Computed values

- orthorhombic TiNb2Sb (space group Ama2, orthorhombic): revTPSS (remark: doubtful: it includes the strain energy of another functional's geometry) formation energy -0.41 eV/atom
- tetragonal SrZrO2Te (space group P4mm, tetragonal): PBEsol formation energy -2.62 eV/atom
- A15 V3Ni: HSE06 (remark: doubtful: it includes the strain energy of another functional's geometry) formation energy -0.13 eV/atom
- ZrRhCoAl (space group F-43m): RPA@PBEsol (remark: not the ground state; doubtful: it includes the strain energy of another functional's geometry) formation energy -0.71 eV/atom
- In4GaP4Sb (space group Imm2): SOGGA formation energy -0.12 eV/atom
- tetragonal V3Mo2Rh (space group P4/mmm, tetragonal): r2SCAN formation energy -0.22 eV/atom
- perovskite strontium metagermanate: PBEsol formation energy -2.32 eV/atom
- rhombohedral SrAu3 (space group R-3m, rhombohedral): PET-OMat-S (machine-learned potential) formation energy -0.56 eV/atom
- orthorhombic AuAlS2 (space group Pccm, orthorhombic): LDA (remark: doubtful: it includes the strain energy of another functional's geometry) formation energy -0.74 eV/atom
- tetragonal HfAlSe (space group P4/nmm, tetragonal): RPA@r2SCAN (remark: doubtful: it includes the strain energy of another functional's geometry) formation energy -0.84 eV/atom
- cubic LiYAuGa (space group F-43m, cubic): rSCAN formation energy -0.62 eV/atom
- tetragonal Zn4SSeTe2 (space group I-42m, tetragonal): LDA formation energy -0.58 eV/atom
- rhombohedral BeZn4Te5 (space group R3m, rhombohedral): PET-OMAD-S (machine-learned potential) formation energy -0.38 eV/atom
- trigonal Pt2Zn2Ga (space group P-3m1, trigonal): HSE06 (remark: doubtful: it includes the strain energy of another functional's geometry) formation energy -0.60 eV/atom
- YNi2GeAs (space group I4mm): LDA formation energy -0.85 eV/atom
- orthorhombic RaBe2AsP (space group Cmcm, orthorhombic): PET-MAD-S 1.6 (machine-learned potential) formation energy -0.75 eV/atom